DFT results

[HISS] Cd2Ge2P3As in C2: reciprocal of the direction-averaged inverse hole effective mass = 0.213 m_e, G_H = 42.36 GPa, VRH Young's modulus = 107.6 GPa, polycrystalline Poisson's ratio ν (Hill average) = 0.270, isotropic aggregate V_P = 5.234 km/s, polycrystalline shear wave velocity = 2.937 km/s
[r²SCAN] tetragonal Sc3YAlN5 in #107: reciprocal of the direction-averaged inverse hole effective mass = 0.364 m_e
[vdW-DF2] rhombohedral InAlS3 in #160: reciprocal of the direction-averaged inverse hole effective mass = 1.048 m_e
[SCAN+rVV10] Sc2Se3 in P21/m: reciprocal of the direction-averaged inverse hole effective mass = 0.503 m_e
[PBEsol] cubic Ba2TiPbO6 in #225 (remark: doubtful): reciprocal of the direction-averaged inverse hole effective mass = 1.167 m_e
[r2SCAN+rVV10] rhombohedral Mg2Pb3S5 in #166: reciprocal of the direction-averaged inverse hole effective mass = 0.253 m_e
[AM05] SrHfF6 in Fm-3m (remark: doubtful): reciprocal of the direction-averaged inverse hole effective mass = 6.133 m_e
[optB88-vdW] monoclinic LiAg2NbSe2S2 in #3: reciprocal of the direction-averaged inverse hole effective mass = 0.845 m_e, mixing enthalpy with respect to P-42m LiAg2NbSe4 and P-42m LiAg2NbS4 = -3.265 meV atom⁻¹
[GFN1-xTB (tight binding)] rhombohedral B3N2P in #155: reciprocal of the direction-averaged inverse hole effective mass = 2.234 m_e, G_H = 39.07 GPa, VRH Young's modulus = 96.94 GPa, elastic stiffness c11 = 361.9 GPa, elastic stiffness c12 = 64.31 GPa
[rev-vdW-DF2] Al4Si4As3P in Cm: reciprocal of the direction-averaged inverse hole effective mass = 0.251 m_e
[PBEsol] LiAsN2 in I-42d: reciprocal of the direction-averaged inverse hole effective mass = 1.480 m_e, G_H = 64.94 GPa, VRH Young's modulus = 162.1 GPa, elastic stiffness c11 = 184.8 GPa, elastic stiffness c12 = 35.02 GPa
[EV93] orthorhombic SnSi5C6 in #25: reciprocal of the direction-averaged inverse hole effective mass = 0.630 m_e
[r2SCAN+SOC] trigonal In2GaTeSe2 in #156 (remark: doubtful: the gap is so narrow that the bands may be inverted): reciprocal of the direction-averaged inverse hole effective mass = 0.259 m_e
[TASK] monoclinic TiSnPtSe6 in #8: reciprocal of the direction-averaged inverse hole effective mass = 0.513 m_e
[HLE17] tetragonal CuAl3As2Se2 in #115: reciprocal of the direction-averaged inverse hole effective mass = 0.555 m_e
[PBEsol] trigonal Cd6TeSe5 in #157: reciprocal of the direction-averaged inverse hole effective mass = 0.161 m_e, G_H = 14.68 GPa, VRH Young's modulus = 40.10 GPa, highest zone-center phonon frequency of the computed cell = 190.2 cm-1, mixing enthalpy with respect to P63mc CdSe and P63mc CdTe = 4.756 meV atom⁻¹, polycrystalline Poisson's ratio ν (Hill average) = 0.366